DFT-r2SCAN predicts that Ca1 La2 N1 Sn1 in P4/mmm, No. 123 has a calculated Eg of 0.00 eV. AFQMC on cohesion (with the RPA's size correction) gives zircon-type scandium phosphate in I41/amd, No. 141 a cohesive energy from auxiliary-field quantum Monte Carlo of 6.28 eV per atom and a fraction of the cohesive energy due to electron correlation of 34 %.